DFT results

4H-SiC (P63mc), interstitial W, 4H polytype, charge +1, spin 1/2, about C3v symmetry, nucleus: W with 6 C at 2.19 to 2.31 Å and 6 Si at 2.21 to 2.55 Å, part of the defect and with the most spin by r²SCAN on HSE06 geometries (remark: transition-metal guests' couplings missed their lab check; the orbital term is left out, and may be large; the isotropic part lacks core polarization; in a test radical the isotropic part was over 25% off the all-electron value) -> axial ¹⁸³W hyperfine coupling b (A∥ = a + 2b) 14.2 MHz
I-covered Ir(111) at a coverage of 1.3 I atoms/nm², starting from the clean surface, reaction 1/2 I2(g) → I(surface), 0.76 nm² cell by rev-vdW-DF2//r²SCAN+rVV10 (remark: r2SCAN+rVV10 missed its lab check) -> mean reaction energy (from zero up to this coverage) -1.98 eV
alpha-Al2O3 (R-3c), Mg on Al's site next to a vacancy of Al, charge -1, spin 1/2, about C1 symmetry, nucleus: O with 3 Al at 1.82 to 1.94 Å and 1 Mg at 1.94 Å, 2.69 Å from the atom with the most spin by HSE06 hybrid DFT (remark: the ground state is unsure) -> isotropic ¹⁷O hyperfine coupling a -3.04 MHz, axial ¹⁷O hyperfine coupling b (A∥ = a + 2b) -3.22 MHz, quadrupole coupling eQVzz/h of ¹⁷O 2.27 MHz, field-gradient asymmetry η 0.61, net spin on the atom (in its Voronoi cell) 0.016 electrons, net s spin on the atom (in its PAW sphere) 0.001 electrons
diamond cubic Si (Fd-3m), chromium in an interstitial position neighboring boron on a lattice site (Cr_i–B_Si), charge +1, spin 2, about Cs symmetry, nucleus: Si with 4 Si at 2.35 to 2.45 Å and 1 Cr at 2.50 Å, 2.5 Å from the atom with the most spin by DD-PBE0 on HSE06 geometries -> net spin on the atom (in its Voronoi cell) 0.081 electrons
Mo (Im-3m), unsupported (110) film with a thickness of 0.67 nm, made, 3 atomic layers, with 7.1 F atoms/nm² adsorbed in an ordered layer on the top face by r2SCAN meta-GGA -> relaxed interlayer spacing (layers 1 and 2 from the top) 2.206 Å, relaxed interlayer spacing (layers 2 and 3 from the top) 2.145 Å
amorphous InGaZnO4 generated with a cooling rate of 270 K/ps, In atom (bonded to 5 O at 2.10 to 2.17 Å), defect-free, quenched sample 1 by r2SCAN meta-GGA (remark: such values missed their lab check, which had only other elements; a learned potential made the glass; the sign means little, as η is near 1) -> quadrupole coupling C_Q of ¹¹⁵In -144 MHz, field-gradient asymmetry η 0.93
C6H6 adsorbed on W(110), 1.14 nm² cell by r²SCAN+rVV10//rev-vdW-DF2 (remark: not checked against measurements) -> mean adsorption energy per adsorbate (negative if bound) (0.9 per nm²) -2.95 eV, mean adsorption energy per adsorbate (negative if bound) (1.8 per nm²) -2.89 eV, mean adsorption energy per adsorbate (negative if bound) (2.6 per nm²) -2.46 eV, mean adsorption energy per adsorbate (negative if bound) (3.5 per nm²) -1.97 eV
single Mo atom adsorbed on the Cu(111) surface at a biaxial tensile strain of 3% by r²SCAN+rVV10 -> distance to the nearest Cu atom (at its lowest site) 2.57 Å, height above the clean surface's outermost atom (at its lowest site) 2.05 Å, Bader charge (at its lowest site) 0.38 e, magnitude of its Hirshfeld spin moment (at its lowest site) 4.27 μB, energy in the hcp hollow less that in the fcc hollow 0.013 eV
C (Fd-3m), in uniaxial strain normal to (110), lateral lattice held by r2SCAN meta-GGA -> distance between the C-C neighbours that the load stretches most (at 15% tensile strain) 1.706 Å, distance between the C-C neighbours that the load stretches most (at 18% tensile strain) 1.743 Å
zinc blende Al0.75Sc0.25N doped with 2.08% B on the cation sites, stress-free, one quasi-random Al35Sc12BN48 cell by DFT-LDA (remark: not checked against measurements) -> lattice constant a 4.442 Å
gaseous Co(allyl)(CO)2, name: (allyl)dicarbonylcobalt by ωB97M-V//ωB97X-D3(BJ) -> change in the cation's energy on relaxing from the neutral's geometry -0.29 eV, change in the anion's energy on relaxing from the neutral's geometry -0.64 eV
freestanding rutile-type SnO2 (P42/mnm) nanosheet with (100) faces and a thickness of 6 cation layers, 2×1 cell, with 2 NH3 taken up on each face per 30 Å² cell by r²SCAN on r²SCAN+rVV10 geometries (remark: not checked against measurements; sensitive to the arrangement of H) -> magnitude of the difference between its faces' vacuum levels 0.00 eV
amorphous SiO2 with 4.1 OH per nm², inhibitor layer of p-toluidine (bound by toluidine + OH* → C7H8N* + H2O), 1.45 nm² cell by r²SCAN+rVV10 (remark: this method missed its lab check on layers' densities and losses; one patch of a glass that a learned potential made; the full layer is unfavourable at 200 °C and 100 Pa; the slab has a lower form; this layer may not form) -> saturation coverage (until sites run out or further molecules gain over 0.5 eV less than the first) 3.4 molecules per nm²
β-Si3N4(0001) surface terminated with 6.0 NH2 and 6.0 NH per nm², band of the rock of CH3 bonded to N (the 3rd highest in wavenumber of 4 such; one mode per cell) at the reacting site after the step N-H* + SiMe2(NMe2)2 → N-SiMe2(NMe2)* + HNMe2, 1.5 nm² cell by DFT (PBEsol) (remark: such values missed their lab check in r2SCAN+rVV10; the product may have lower forms) -> harmonic wavenumber 1074 cm-1
Pt2NiGe (Fmmm), r2SCAN structure, axes a < b < c by r²SCAN+SOC -> product ρλ of resistivity and mean free path (constant mean free path, along a) 68.6 ×10⁻¹⁶ Ω m², product ρλ of resistivity and mean free path (constant mean free path, along b) 56.0 ×10⁻¹⁶ Ω m², product ρλ of resistivity and mean free path (constant mean free path, along c) 58.1 ×10⁻¹⁶ Ω m², product ρλ of resistivity and mean free path (constant mean free path, from the conductivity's mean over directions) 60.5 ×10⁻¹⁶ Ω m²
reaction B(NH2)2(g) → B(NH2)(g) + NH2(g) by CCSD(T)//ωB97X-D3(BJ) (remark: not checked against measurements) -> bond dissociation energy at 0 K 3.79 eV
reaction TiBr4* + SiH3* → TiBr3* + SiH3Br* on Si-terminated C49-TiSi2(021) (axes a < c < b) by rev-vdW-DF2 (remark: this method puts whole depositions too far uphill; the surface itself rearranges) -> reaction energy (each species adsorbed separately) -0.08 eV
Rh(110)/w-Al0.67Sc0.33N(0001)/Rh(110) capacitor in short circuit, 8 cation planes thick, ordered alloy with zigzag chains of the rarer cation, fcc Rh strained to fit the film, abrupt single-domain model by PBEsol on r²SCAN+rVV10 geometries (remark: the same calculation in r2SCAN+rVV10 missed its lab check; the electrode is strained by up to 5.0%; includes any change in the interface's bonding) -> change in the electron barrier on polarization switching (pointing away from the electrode minus toward it) 0.83 eV
gas-phase dissociation Si(O)Me → SiO + CH3 by PBE0-D3(BJ)//ωB97X-D3(BJ) (remark: not checked against measurements) -> bond dissociation energy at 0 K 1.14 eV
Ge(100)-2×1 saturated with one OH and one H per dimer (OH groups aligned on one side of the row), band of the C-H stretch of CH2 bonded to C and N (the higher in wavenumber of 2 such; one mode per cell) at the reacting site after the step O-H* + Hf(NEtMe)4 → O-Hf(NEtMe)3* + HNEtMe, 1.3 nm² cell by DFT (PBEsol) (remark: not checked against measurements; the product may have lower forms) -> infrared intensity (per cell, field normal to the surface) 1.5 km/mol
HfZrO4 (Pc), hydrogen in an interstitial position neighboring fluorine replacing oxygen (H_i–F_O), polar orthorhombic phase, Hf and Zr in alternate (001) planes, charge -2, at a 3-fold site of O, C1 symmetry, local vibrational mode: the highest of 3 by r2SCAN meta-GGA -> isotope shift of the harmonic wavenumber (D in place of the defect's H) -490.5 cm-1, harmonic H/D wavenumber ratio (D in place of the defect's H) 1.403
amorphous In-Ga-Zn oxide (In:Ga:Zn = 1:1:4), O atom (bonded to 4 Zn; 3.41 Å from the defect) at an O vacancy (charge 0; the missing O was bonded to 4 Zn; nearest metals Zn at 1.5 Å, Zn at 1.8 Å, Zn at 1.9 Å, Zn at 2.8 Å and Zn at 3.3 Å) by HSE06 on r²SCAN geometries (remark: such values missed their lab check; a learned potential made the glass) -> quadrupole coupling C_Q of ¹⁷O -2.78 MHz
loss of one Cl atom from adsorbed Ti(CH3)Cl2 to the surface, forming Ti(CH3)Cl* and Cl*, on Al-terminated Al3Ti(110) by optB88-vdW//rev-vdW-DF2 (remark: this method puts whole depositions too far uphill) -> reaction energy (each species adsorbed separately) 0.37 eV
aqueous cleavage of the Si-N bond of Si(OSi(OH)3)(OH)2-NHSiH3 (a cluster model of nitride with silica on it) by F⁻, 3 further explicit waters, etchant at 1 mol/L, associative path by PBE0-D3(BJ)/SMD//B3LYP-D4 (remark: this method missed its lab check; ωB97M-V's Si-N barriers are far below those from measured etch rates) -> Gibbs energy barrier at 25 °C (largest rise from the reactants or any minimum reached first) 55.8 kJ/mol, log10 of the Eyring rate per bond in s⁻¹ (25 °C, 1 mol/L of etchant) 3.0
V2N (P-31m), cobalt replacing vanadium (Co_V), rich limits set by the pure elements or spontaneous vacancies, ignoring other compounds by r2SCAN meta-GGA (remark: not checked against measurements) -> solution energy (V-rich, Co from bulk Co) 2.12 eV, solution energy (N-rich, Co from bulk Co) 0.48 eV
bare RuAl(110), C atom (in C5H5Mg; bonded to H, 2 C and Mg; one of 5 alike) of reacted MgCp2 (split into C5H5Mg (on Al and Ru) and C5H5 (on Ru)), coverage 1.00 per nm² by r²SCAN+rVV10 (remark: other products may be lower) -> bond length C-H 1.08 Å, bond length C-C 1.42 Å, bond length C-Mg 2.35 Å, height above the adsorbate-free surface's top heavy atom 4.0 Å
Al2O3 on 4H-SiC(0001), Al atom (bonded to 4 O at 1.81 to 2.27 Å, 2 C at 2.12 to 2.33 Å and 1 Si at 2.49 Å; 2.3 Å from the defect's centre; 0.8 Å into the amorphous Al2O3 from the interface at the C face (000-1) of 4H-SiC) at a C dangling bond (backed by three Si) (charge -1; 0.9 Å into the 4H-SiC from the interface at the C face (000-1) of 4H-SiC) in a stack by r²SCAN ΔSCF on HSE06 geometries (remark: atoms' shifts narrowly missed their lab check; one small model of the interface; the frozen core made Al's shifts 12% off in test molecules) -> core-level Al 2p binding-energy shift (relative to the same atom without the defect) -0.81 eV
clean AlN(10-10), etch step *NH2 + *NH → *N + NH3(g) (NH3 forming from NH2 and a neighbouring NH; once the site has reacted with 3 HCl), 0.93 nm² cell by HSE06-D3(BJ)//r²SCAN+rVV10 (remark: not checked against measurements; a better way to the gas may need less; the initial surface may have a lower form) -> overall barrier (largest rise from any state to a later one, desorption included) 4.61 eV
V3B4 (Immm), (111) top surface, current in that plane and perpendicular to [1-10], single crystal with fully diffuse surfaces by r²SCAN + a Boltzmann size-effect model (remark: not checked against measurements; its bulk resistivity comes from a calculation that missed its lab check) -> square-wire resistivity at 295 K (5 nm wide) 29.4 μΩ cm, square-wire resistivity at 295 K (10 nm wide) 19.8 μΩ cm, square-wire resistivity at 295 K (20 nm wide) 14.9 μΩ cm
N(CH3)2 adsorbed on the Hf/N-terminated HfN(100) surface by rev-vdW-DF2 (remark: the program warned about an electronic state) -> shortest bond from adsorbate N to surface Hf 2.09 Å, C-H bond length within the adsorbate 1.11 Å, C-N bond length within the adsorbate 1.45 Å
F2 on Cl-terminated Si0.5Ge0.5(100)-(2×1), with one Cl per dimer atom, coverage 0.82 per nm², reacted: split into 2 × F (on Si), 1 F-F bond opened by HSE06-D3//r²SCAN+rVV10 (remark: not checked against measurements; one random arrangement of the alloy; other products may be lower) -> reactive adsorption energy from the gas (negative if exothermic) -6.72 eV
β-MgAgSb, r2SCAN structure by LAK -> ballistic conductance per area (across the (001) plane) 0.112 ×10¹⁵ S/m², ballistic conductance per area (across the (100) plane) 0.120 ×10¹⁵ S/m², ballistic conductance per area (across the (110) plane) 0.132 ×10¹⁵ S/m², ballistic conductance per area (across the (101) plane) 0.128 ×10¹⁵ S/m², ballistic conductance per area (across the (111) plane) 0.133 ×10¹⁵ S/m²